DFT results

| formula | space group | theory | static ε_r |
|---|---|---|---|
| C₄H₆Mn₂O₆ | P2₁/c | r2SCAN+U+rVV10 and HSE06 | 6.0 |